At the HSE06 on r²SCAN geometries level, an O atom (bonded to 3 Zn; 3.04 Å from the defect) at an O vacancy (charge +2; the missing O was bonded to 2 Ga and 2 Zn; nearest metals Zn at 2.4 Å, Ga at 2.4 Å, Zn at 2.5 Å, Ga at 3.0 Å and Zn at 3.1 Å) in amorphous In-Ga-Zn-O (In:Ga:Zn = 1:3:6) (remark: such values missed their lab check; a learned potential made the glass) shows a ¹⁷O quadrupole coupling constant (C_Q) of 5.22 MHz.
At the r²SCAN level, lutetium-doped Hf0.5Zr0.5O2 in the polar Pca2_1 phase, Lu on 18.8% of cation sites with compensating V_O on 4.69% of O sites (at zero stress, single quasirandom Hf13Zr13Lu6O61 supercell without domain walls, tensor axes: 1 long axis, 3 along P (P = 0 in fluorite)) (remark: not checked against measurements; the polar phase is strongly distorted) shows an elastic constant C11 of 346 GPa, an elastic constant C22 of 384 GPa, an elastic constant C33 of 386 GPa, an elastic constant C23 of 132 GPa, an elastic constant C13 of 111 GPa and an elastic constant C12 of 132 GPa.
At the PBE0-D3(BJ) level, the gas-phase reaction MnBr → Mn + Br shows an interatomic distance from manganese to the bromine atom of the leaving ligand in the reactant of 2.381 Å, a total Wiberg-Mayer bond index to the leaving ligand of 0.56, a relaxed force constant (1/compliance constant) of the scissile bond of 154 N/m, a Bader charge of the leaving ligand in the reactant of -0.68 e and a bond snapping energy (electronic, unrelaxed fragments) of 325 kJ mol⁻¹.
According to optB88-vdW//r²SCAN+rVV10, bis(ethylbenzene)molybdenum adsorbed on a full inhibitor layer of butanethiol (bound by BuSH → C4H9S* + ½ H2; 5.6 per nm²) on clean TiN(100) (surface cell area 1.78 nm²) (remark: not checked against measurements; a structure isn't fully relaxed; its electronic state is in doubt; the reference layer relaxed to a lower form) has a molecular adsorption energy (negative if bound) of -0.81 eV.
At the transition-state theory on r²SCAN+rVV10 level, tetrakis(dimethylamido)zirconium adsorbed on model native oxide of Cu: Cu2O(100), bridging OH coverage 5.6 per nm² (surface cell area 1.43 nm²) (remark: not checked against measurements; includes a rearrangement of the surface) shows a molecular desorption activation energy from the local Arrhenius slope at 250 °C of 1.69 eV, a log10 of the prefactor of molecular desorption in s⁻¹ at 250 °C of 23.2, a log10 of the rate coefficient for molecular desorption in s⁻¹ at 150 °C of 3.1, a log10 of the rate coefficient for molecular desorption in s⁻¹ at 250 °C of 6.9, a log10 of the rate coefficient for molecular desorption in s⁻¹ at 350 °C of 9.5 and a log10 of the rate coefficient for molecular desorption in s⁻¹ at 450 °C of 11.4.
According to r²SCAN, the complex formed by a Mg-on-Ga substitution and F at an interstitial site (Mg_Ga–F_i) in wurtzite gallium nitride [P63mc, #186] (lowest-energy configuration for each charge state) (remark: not checked against measurements) has a relaxation volume for q = -1, E_F at the VBM of 12.1 Å³, a relaxation volume (charge state -1, electron reservoir at the CBM) of 6.4 Å³, a slope of defect formation energy vs. (001) biaxial tensile strain, charge state -1, Fermi level at VBM of -174 meV/%, a dE_f/dε for uniaxial stress ∥ [100] (ε > 0 in tension, q = -1, E_F = E_VBM, min. over orientations) of -72 meV/% and a max. dE_f/dε over orientations (uniaxial stress ∥ [100], tensile ε > 0, q = -1, E_F = E_VBM) of -52 meV/%.
According to HSE06 (partly with r²SCAN force constants) + T-matrix and Boltzmann transport, Sb on As's site in zinc-blende InAs [F-43m] (neutral, 1e20 defects/cm³) (remark: the same calculation in r2SCAN missed its lab check) has an average rate of phonon scattering by defects at 0.5 THz from bond-stiffness changes alone of 0.0035 ns⁻¹, an average rate of phonon scattering by defects at 1 THz from bond-stiffness changes alone of 0.14 ns⁻¹, an average rate of phonon scattering by defects at 1.5 THz from bond-stiffness changes alone of 5.2 ns⁻¹ and an average rate of phonon scattering by defects at 2 THz from bond-stiffness changes alone of 6.2 ns⁻¹.
According to rev-vdW-DF2, an ordered monolayer of the sulfonic acid C12H26O3S (R-SO3H → RSO3* + ½ H2, R = dodecyl) on unmodified copper (100) (molecules packed at 5.26 per nm², 2 to a cell) (remark: this kind of calculation missed its lab check; such changes were mostly too negative) has a coating-induced work function change of -1.50 eV.
At the B2GP-PLYP-D3(BJ)//ωB97X-D3(BJ) level, the gas-phase dissociative ionization e⁻ + Mo(NtBu)2(NMe2)2 → Mo(NtBu)2(NMe2) + NMe2⁺ + 2 e⁻ (remark: not checked against measurements; a ground state's spin is unsure; the ion is taken intact, though it has a lower isomer) shows a minimum energy thermochemically required for the reaction at 0 K of 12.26 eV.
According to LC-ωPBE-D3(BJ)/SMD//B3LYP-D4 with no outer waters, the aqueous conversion of [WO2Cl(OH)2(H2O)]⁻ (distorted octahedral, singlet) to [WO3Cl]⁻ (tetrahedral, singlet) (reaction balanced with liquid water) (remark: not checked against measurements) has a standard Gibbs energy change (ΔG°, 25 °C) of 7.8 kJ mol⁻¹.
At the r²SCAN level, Ti solute atom at an W lattice site, coherent TB on (112), in tungsten [Im-3m, #229] shows a net atomic charge of Ti from Bader analysis, site nearest the fault plane of 1.30 e, a d_NN(Ti), site closest to fault plane of 2.757 Å, a Q_Bader(Ti), far from the fault of 1.28 e, a d_NN(Ti) far from the fault of 2.755 Å and a relaxation volume Ω_rel in the bulk-like region distant from the fault of -0.4 Å³.
According to transition-state theory on r²SCAN-D4//PBE0-D3(BJ), the gas-phase reaction SiMe3(NC4H8) + HF → SiMe3F + pyrrolidine (NC4H8: pyrrolidino) (remark: not checked against measurements; the barrier from the reactants' complex may be much higher) has a log10 of the pseudo-first-order rate constant in s⁻¹ at 100 Pa of co-reactant and 200 °C of 1.9, a log10 of the pseudo-first-order rate constant in s⁻¹ at 100 Pa of co-reactant and 300 °C of 1.9 and a log10 of the pseudo-first-order rate constant in s⁻¹ at 100 Pa of co-reactant and 400 °C of 1.9.
At the scalar-relativistic CCSD(T) level, an isolated pair of neutral Rh and Hg atoms (lowest electronic state found, relative to the separate atoms) (remark: not checked against measurements) shows a pair potential V(r) at r = 0.4 Å of 8081.8 eV, a pair potential V(r) at r = 1 Å of 286.5 eV, a pair potential V(r) at r = 1.1 Å of 185.4 eV, a pair potential V(r) at r = 1.2 Å of 121.3 eV, a pair potential V(r) at r = 1.3 Å of 79.89 eV and a pair potential V(r) at r = 1.4 Å of 52.34 eV.
At the rev-vdW-DF2 level, the reaction Al(N(CH3)2)2* + CuI* → Al(N(CH3)2)2I* + Cu* on Al-terminated θ-CuAl2(001) (remark: this method puts whole depositions too far uphill; the surface itself rearranges) shows a reaction energy relative to isolated adsorbed species, without coadsorbate interactions of -0.11 eV.
According to HSE, amorphous gallium zinc oxide (Ga:Zn = 1:5 in atomic ratio) with interstitial hydrogen (structure 4, 150 atoms per cell, E_F = E_C, μ = ½E(H2)) (remark: a learned potential made the glass; the activation energy is too high, to judge by measurements) has an E_f + E_m (lowest formation energy, long-range migration barrier), q = +1 of 0.32 eV.
According to CCSD(T)//ωB97X-D3(BJ), AlF(g) + e⁻ → Al⁻(g) + F(g) (remark: not checked against measurements) has a minimum energy thermochemically required for the reaction at 0 K of 6.52 eV.
According to LAK with a full core hole on r²SCAN geometries, an O atom (of a hydroxyl; neighbours In at 2.12 Å (which has 6 O), In at 2.14 Å (6 O); H at 0.980 Å; 0.98 Å from the defect) at interstitial H (charge +1; as a hydroxyl; nearest metals Ga at 2.5 Å, Ga at 2.5 Å, In at 2.7 Å, In at 2.7 Å and In at 3.0 Å) in a-InGaZnO4 obtained at a quenching rate of 3 K ps⁻¹ (smeared by 1 eV, energy axis anchored to the peak position measured for ZnO) (remark: such values missed their lab check; a learned potential made the glass) has an O K-edge XANES onset energy at σ = 0.25 Mb of 533.71 eV, a normalized first moment of the O K-edge XAS spectrum over 528–548 eV of 539.41 eV, an oxygen K-edge absorption peak energy (1st of 2 peaks) of 535.5 eV and a photon energy of O K-edge absorption peak 2 of 2 of 538.4 eV.
At the r²SCAN level, non-polar orthorhombic (Pbcn) HfO2 with Ce on 12.5% of the cation sites, with the dopants filling adjacent cation planes in turn, normal to the polar phase's b axis (relaxed lattice, Hf28Ce4O64 simulation cell) (remark: not checked against measurements) shows a total energy difference with respect to the polar Pca2_1 polymorph of 16.1 meV per formula unit.
At the LAK on r²SCAN geometries level, an In atom (neighbours O at 2.06, 2.07, 2.11 and 2.20 Å; nearest metal Zn at 3.11 Å; 2.26 Å from the defect) at an O vacancy (charge +1; the missing O was bonded to 2 In and 1 Ga; nearest metals In at 1.6 Å, In at 2.3 Å, Ga at 2.8 Å, Zn at 3.3 Å and Ga at 3.4 Å) in amorphous In-Ga-Zn-O (In:Ga:Zn = 1:3:2) (remark: a learned potential made the glass; this form is never the stable one in HSE06) shows a s-projected atomic spin population (PAW sphere) of 0.012 electrons, a p-orbital spin population in the atom's PAW sphere of 0.027 electrons and a n_d↑ − n_d↓ in the atom's PAW sphere of 0.009 electrons.
According to r²SCAN, Si on Hf's site next to Sn on Hf's site in monoclinic HfO2 [P21/c] (charge 0) has a Bader effective charge of an individual Hf atom at a distance of 4.1 Å from the defect center of 2.64 e, a Bader effective charge of an individual O atom at a distance of 4.2 Å from the defect center of -1.30 e and a Bader effective charge of an individual Hf atom at a distance of 5.2 Å from the defect center of 2.67 e.
According to ωB97M-V//ωB97X-D3(BJ), the reaction SiBr2I(g) + e⁻ → SiBr2(g) + I⁻(g) (remark: not checked against measurements) has a minimum energy thermochemically required for the reaction at 0 K of -1.68 eV.
At the HSE06-D3(BJ) on r²SCAN+rVV10 geometries level, one Ar atom on free-standing monolayer 1H-WS2 with two S vacancies, one in each face and as close as they can be (in the van der Waals well) shows a calculated E_LUMO − E_HOMO at Γ (79 sheet atoms per periodic cell) of 1.82 eV.
At the RPBE//rev-vdW-DF2 level, the elementary step Mo(NH)F3* + H* → Mo(NH)F2* + HF* on β-Mo2N(001) with mixed Mo/N termination (remark: this method puts whole depositions too far uphill) shows a reaction energy relative to isolated adsorbed species, without coadsorbate interactions of 1.53 eV.
At the RPBE//rev-vdW-DF2 level, the reaction HCl* → Cl* + H* on Al/Sc-terminated Al3Sc(111) precovered with 8.6 Cl per nm² (supercell area of 1.16 nm²) shows a reverse activation barrier from the separately adsorbed products of 1.49 eV and a transition-state level on the energy profile, with the gas-phase reactant as zero of 0.87 eV.
According to PBE0-D3(BJ)//ωB97X-D3(BJ), the gas-phase dissociative electron attachment e⁻ + WF5(OiPr) → WF4(OiPr) + F⁻ (remark: not checked against measurements) has a minimum energy thermochemically required for the reaction at 0 K of 1.70 eV.
According to rev-vdW-DF2, C penetration into Ta(110) (1.6 C nm⁻², initial state: lowest-energy site ≤ 2.15 Å deep, final state: lowest-energy site 2.15–4.3 Å deep) has an overall activation barrier E_a (not ZPE-corrected) of 1.87 eV, a zero-point energy correction to the barrier of -0.04 eV and an attempt frequency at 300 °C of 9.2e+12 s⁻¹.
At the B2GP-PLYP-D3(BJ)//ωB97X-D3(BJ) level, the unimolecular gas-phase decomposition of SnCl(OH)2 to SnCl(OH) + OH (remark: not checked against measurements) shows a bond dissociation energy at 0 K of 1.68 eV.
At the CCSD(T)//PBE0-D3(BJ) level, the gas-phase reaction Se(NMe2)2 → Se(NMe2) + NMe2 (remark: not checked against measurements) shows a bond strength as the dissociation enthalpy at T = 298 K of 187.1 kJ mol⁻¹.
According to LDA on r²SCAN geometries, slip by [001] on (110) in CoAl [Pm-3m] (under 2% tensile biaxial strain in the plane) (remark: not checked against measurements) has an unstable stacking fault energy γ_usf with relaxation only normal to the slip plane of 2005 mJ/m².
According to r²SCAN, the Al self-interstitial (Al_i) in nickel monoaluminide [Pm-3m, #221] (remark: not checked against measurements; its lowest form is Al on Ni's site plus Ni interstitial) has an effective formation energy at 300 °C and exact stoichiometry of 5.63 eV and an E_bind for Al on Ni's site and Ni interstitial (energy released on pairing) of 0.60 eV.
According to ωB97M(2)//PBE0-D3(BJ), the gas-phase reaction TePh2 → TePh + Ph (remark: not checked against measurements) has a bond strength as the dissociation enthalpy at T = 298 K of 274.5 kJ mol⁻¹.
According to binary-encounter-Bethe (BEB) theory on Hartree-Fock orbitals with an ωB97M-V threshold, gaseous O2CH (name: the neutral radical of the formato ligand) (remark: not checked against measurements; its ionization threshold is unsure) has an electron-impact ionisation rate coefficient for Maxwellian electrons at kT = 2 eV of 3e-17 m³/s, an electron-impact ionisation rate coefficient for Maxwellian electrons at kT = 3 eV of 3.4e-16 m³/s, an electron-impact ionisation rate coefficient for Maxwellian electrons at kT = 5 eV of 3e-15 m³/s and an electron-impact ionisation rate coefficient for Maxwellian electrons at kT = 10 eV of 2e-14 m³/s.